Computed values

crystal  theory  result
gas-phase oxidative addition of SiH2Cl2 to CoCl2 to form Co(SiH2Cl)Cl3  ωB97X-D3(BJ)  Hirshfeld charge on the Co in the first reactant 0.44 e; Si-Cl distance (reacting bond in the second reactant) 2.04 Å; Si-Cl Mayer bond order (reacting bond in the second reactant) 1.18; Hirshfeld charge on the Si in the second reactant 0.35 e
the gas-phase oxidative addition CoCl2 + CH3CH2I → Co(C2H5)Cl2I  ωB97X-D3(BJ)  Hirshfeld charge on the Co in the first reactant 0.44 e; C-I distance (reacting bond in the second reactant) 2.13 Å; C-I Mayer bond order (reacting bond in the second reactant) 1.03; Hirshfeld charge on the C at the reaction site in the second reactant -0.08 e